With HISS, we obtain for a Si dangling bond (back-bonded to two Ge and one O) near the HfO2/SiO2/Si0.75Ge0.25(001) interface with Si0.75Ge0.25 strained to Si (0.4 Å into the Si0.75Ge0.25 from interface 4, the lower (001) face of Si0.75Ge0.25 against SiO2, total charge 0, reaction: Si-H + H2S → Si-SH + H2) (remark: one path at one site in one model; not checked against measurements) an energy of the initial state relative to the neutral passivated site alone and H2S in the gas of -0.35 eV.
Calculations on a Si dangling bond (backed by three O) near the interface of SiO2 on Si0.75Ge0.25(001) strained to Si (3.6 Å into the amorphous SiO2 from interface 2, total charge 0, reaction: Si-H + H2S → Si-SH + H2) with HSE06 (remark: one path at one site in one model; not checked against measurements) yield an energy of the initial state relative to the neutral passivated site alone and H2S in the gas of 0.30 eV and an energy of the transition state relative to the neutral passivated site alone and H2S in the gas of 2.08 eV.